Computed values

crystal  symmetry  method  bulk modulus B [GPa]
ClFLu₂O₆S₂  Pm, no. 6  PBEsol  46